Computed values

At the MS1 level, a sheet of Sn4Ge4Se5Te3 (space group Pm) (1 layer) (remark: doubtful) shows an electron affinity χ of 3.6 eV.
At the r2SCAN+rVV10 level, a neutral Va_{O} center (site 3 of 8) in Ti3SiO8 (space group Cm) (36-atom cell) shows a total spin magnetic moment of the cell of 2 μB and a highest spin moment of any atom of 0.566 μB.
According to DFT-PBEsol, an YRh2PdGa4(11-20) slab (space group R-3m) (4.2 Å film) has a work function φ of 4.3 eV.
According to DFT-r2SCAN, Sc2Se3 (space group Fddd) has a volume of 24 Å³ per atom.
According to MN12-L, IrNi2CuAl4 (space group Pmm2) has a mean density of states in a window of roughly ±0.4 eV centred on E_F of 0.306 states/eV per atom.
At the rev-vdW-DF2 level, Ge2SeTe (space group P2_1/m) shows a mean interlayer distance of 11.75 Å.
According to SevenNet-l3i5 (machine-learned potential), Ru4Ir4Ni (space group I4/mmm) has a modulus of rigidity (Hill average) of 104.8 GPa, a Young's modulus (Voigt–Reuss–Hill average) of 282.7 GPa, a C11 of 493.5 GPa, a C12 of 197.5 GPa, a C13 of 265.9 GPa and a C33 of 371.7 GPa.
According to DFT (LDA), Rb4Li4SeSTe2 (space group I4mm) has a K_0 of 26 GPa.
According to r2SCAN+rVV10, the (110) surface of LaGaSe2 (space group Cmcm) (8.2 Å film) (remark: doubtful: it includes the strain energy of another functional's geometry) has a surface energy γ of 0.7 J m-2.
At the WC level, Cu substituting for Ni (next to 3 Sb) in La2Ni2SbP (space group P-6m2) (1 in 8) (remark: doubtful: it includes the strain energy of another functional's geometry) shows a substitution energy of 0.3 eV.
At the PBEsol+DMFT level, a RhPt4Al5(110) slab (space group P4/m) (4.8 Å film) shows a largest paramagnetic-state d-shell local moment at long times of 0.049 μB, a largest unscreened (instantaneous) d-shell local moment of 1.090 μB and a quasi-particle mass in units of the bare band mass of 1.018.
According to DFT-HSE06, the (010) surface of IrSn4 (space group Ccce) (23.0 Å film) has a work function φ of 4.5 eV.
At the DFT (LDA) level, Cd substituting for Cu in CaCuAs (space group P31m) (1 in 9) (remark: doubtful: it includes the strain energy of another functional's geometry) shows a substitution energy of 0.6 eV.
According to r2SCAN+rVV10, Y3Sc4N7 (space group Imm2) has a theoretical widest gap in the density of states around E_F of 0.393 eV and a theoretical E_gap (HOMO-LUMO) of 0.393 eV.
According to optB88-vdW, the (100) surface of Pt2CuAl (space group I4/mmm) (8.0 Å film) has a work function φ of 5.2 eV.
At the mBJ level, In4Ga2P5As (space group Pm) shows a theoretical widest gap in the density of states around E_F of 1.422 eV and a theoretical E_gap (HOMO-LUMO) of 1.422 eV.